Calculations on CuY$_{3}$Mg$_{3}$Si$_{2}$ [P$\bar{6}$2m, no. 189] with r²SCAN yield a volume of 21 Å³ per atom.